Computed values

[r2SCAN+D3(BJ)] triclinic Pt5PdTe4S8 [#1]: energy of mixing from Pt5PdS12 and Pt5PdTe12 in the C2/m structure = 41.62 meV/atom
[BEEF-vdW] monoclinic Pt5PdTe6S6 [#8] (remark: doubtful: it includes the strain energy of another functional's geometry): energy of mixing from Pt5PdS12 and Pt5PdTe12 in the C2/m structure = 52.83 meV/atom